At the r2SCAN+rVV10 level, a parallel bilayer of PtSe2 on ZrS2 in AbC CaB stacking (sites lettered from the bottom, anions in capitals, strained to a common lattice) (remark: not checked against measurements) shows a total energy referenced to the AbC AbC stacking order of 84.09 meV per unit cell, a d_int (distance between the layers' facing atomic planes) of 3.673 Å and a ΔV (top vacuum − bottom vacuum) of 126.1 mV.
At the HSE06-D3(BJ) on r2SCAN+rVV10 geometries level, a parallel bilayer of SnSe2 on ZrSe2 midway between AbC AbC and AbC BcA stacking (sites lettered from the bottom, anions in capitals, strained to a common lattice) (remark: not checked against measurements; sensitive to the layer spacing, which this method didn't relax) shows a total energy referenced to the AbC AbC stacking order of 38.41 meV per unit cell.
At the HSE06-D3(BJ) on r2SCAN+rVV10 geometries level, a parallel bilayer of PtSe2 on HfS2 in AbC CaB stacking (sites lettered from the bottom, anions in capitals, strained to a common lattice) (remark: not checked against measurements; sensitive to the layer spacing, which this method didn't relax) shows a total energy referenced to the AbC AbC stacking order of 137.40 meV per unit cell.
At the r2SCAN+rVV10 level, a parallel bilayer of HfSe2 on ZrSe2 with its upper layer shifted 5/12 of the cell's long diagonal from AbC CaB stacking (sites lettered from the bottom, anions in capitals, strained to a common lattice, AbC AbC is at 1/3) (remark: not checked against measurements) shows a total energy referenced to the AbC AbC stacking order of 12.83 meV per unit cell, a d_int (distance between the layers' facing atomic planes) of 3.176 Å and a ΔV (top vacuum − bottom vacuum) of 36.4 mV.
According to optB86b-vdW, parallel bilayer HfS₂ with AbC BcA stacking (sites lettered from the bottom, anions in capitals) (remark: not checked against measurements; sensitive to the choice of valence shells) has a total energy referenced to the AbC AbC stacking order of 24.93 meV per unit cell and a d_int (distance between the layers' facing atomic planes) of 3.101 Å.
At the rev-vdW-DF2 level, a parallel bilayer of PtSe2 midway between AbC AbC and AbC BcA stacking (sites lettered from the bottom, anions in capitals) (remark: not checked against measurements; sensitive to the choice of valence shells) shows a total energy referenced to the AbC AbC stacking order of 60.06 meV per unit cell and a d_int (distance between the layers' facing atomic planes) of 3.030 Å.
At the LDA level, a parallel bilayer of PtSe2 on HfSe2 in AbC BcA stacking (sites lettered from the bottom, anions in capitals, strained to a common lattice) (remark: not checked against measurements) shows a total energy referenced to the AbC AbC stacking order of 45.78 meV per unit cell, a d_int (distance between the layers' facing atomic planes) of 2.992 Å, a ΔV (top vacuum − bottom vacuum) of -12.4 mV, a wavenumber of the rigid-layer shear mode of 10.4 cm^-1 and a LB mode frequency (rigid-layer approximation) of 27.5 cm^-1.
According to optB86b-vdW, a parallel bilayer of PtS2 on HfS2 in AbC CaB stacking (sites lettered from the bottom, anions in capitals, strained to a common lattice) (remark: not checked against measurements; sensitive to the choice of valence shells) has a total energy referenced to the AbC AbC stacking order of 92.16 meV per unit cell and a d_int (distance between the layers' facing atomic planes) of 3.542 Å.
According to HSE06-D3(BJ) on r2SCAN+rVV10 geometries, a parallel bilayer of SnSe2 midway between AbC AbC and AbC BcA stacking (sites lettered from the bottom, anions in capitals) (remark: not checked against measurements; sensitive to the layer spacing, which this method didn't relax) has a total energy referenced to the AbC AbC stacking order of 42.22 meV per unit cell.
According to LDA, a parallel heterobilayer of SnS₂ on HfS₂ with AbC BcA stacking (sites lettered from the bottom, anions in capitals, strained to a common lattice) (remark: not checked against measurements) has a total energy referenced to the AbC AbC stacking order of 22.01 meV per unit cell, a d_int (distance between the layers' facing atomic planes) of 2.931 Å, a ΔV (top vacuum − bottom vacuum) of -94.0 mV, a wavenumber of the rigid-layer shear mode of 12.9 cm^-1 and a LB mode frequency (rigid-layer approximation) of 32.5 cm^-1.
At the rev-vdW-DF2 level, a parallel bilayer of HfS2 on ZrS2 in AbC CaB stacking (sites lettered from the bottom, anions in capitals, strained to a common lattice) (remark: not checked against measurements; sensitive to the choice of valence shells) shows a total energy referenced to the AbC AbC stacking order of 75.29 meV per unit cell and a d_int (distance between the layers' facing atomic planes) of 3.470 Å.
At the r2SCAN+rVV10 level, a parallel bilayer of SnS2 with its upper layer shifted 1/6 of the cell's long diagonal from AbC CaB stacking (sites lettered from the bottom, anions in capitals, AbC AbC is at 1/3) (remark: not checked against measurements) shows a total energy referenced to the AbC AbC stacking order of 47.74 meV per unit cell and a d_int (distance between the layers' facing atomic planes) of 3.480 Å.
At the rev-vdW-DF2 level, a parallel heterobilayer of SnSe₂ on HfSe₂ with AbC BcA stacking (sites lettered from the bottom, anions in capitals, strained to a common lattice) (remark: not checked against measurements; sensitive to the choice of valence shells) shows a total energy referenced to the AbC AbC stacking order of 20.28 meV per unit cell and a d_int (distance between the layers' facing atomic planes) of 3.126 Å.
According to HSE06-D3(BJ) on r2SCAN+rVV10 geometries, a parallel heterobilayer of SnS₂ on ZrS₂ with AbC BcA stacking (sites lettered from the bottom, anions in capitals, strained to a common lattice) (remark: not checked against measurements; sensitive to the layer spacing, which this method didn't relax) has a total energy referenced to the AbC AbC stacking order of 21.95 meV per unit cell.
At the r2SCAN+rVV10 level, a parallel bilayer of PtSe2 on SnS2 with its upper layer shifted 5/12 of the cell's long diagonal from AbC CaB stacking (sites lettered from the bottom, anions in capitals, strained to a common lattice, AbC AbC is at 1/3) (remark: not checked against measurements) shows a total energy referenced to the AbC AbC stacking order of 9.97 meV per unit cell, a d_int (distance between the layers' facing atomic planes) of 3.119 Å and a ΔV (top vacuum − bottom vacuum) of -58.8 mV.
According to LDA, a parallel bilayer of PtS2 midway between AbC AbC and AbC BcA stacking (sites lettered from the bottom, anions in capitals) (remark: not checked against measurements) has a total energy referenced to the AbC AbC stacking order of 100.80 meV per unit cell and a d_int (distance between the layers' facing atomic planes) of 2.847 Å.
At the r2SCAN+rVV10 level, a parallel bilayer of ZrSe2 midway between AbC AbC and AbC BcA stacking (sites lettered from the bottom, anions in capitals) (remark: not checked against measurements) shows a total energy referenced to the AbC AbC stacking order of 28.65 meV per unit cell and a d_int (distance between the layers' facing atomic planes) of 3.249 Å.